| Crystal | Space group | Method | Lowest zone-center optical phonon frequency (negative if imaginary) [cm^-1] |
|---|---|---|---|
| Zr2Ru3GeSi3 | Amm2 | PBEsol | 45.59 |